Crystal & Case & Method & Lowest unoccupied level of the slab (after the step, with any gaseous product gone, relative to vacuum) [eV] \\
\hline
(101) surface of α-cristobalite SiO₂ with 4.9 Q³ silanols per nm² & reaction Ge-O-H* + SiMe3(NMe2) → Ge-O-SiMe3* + HNMe2 (next cycle's ligand exchange; following O-H* + GeCl4 → O-GeCl3* + HCl and then O-GeCl3* + H2O → O-GeCl2(OH)* + HCl and then O-GeCl2(OH)* + H2O → O-GeCl(OH)2* + HCl and then O-GeCl(OH)2* + H2O → O-Ge(OH)3* + HCl; the grafted Ge is bonded to one O of the surface), calculated in a cell of 1.63 square nanometers & HSE06-D3(BJ)//r2SCAN+rVV10 & -1.55 \\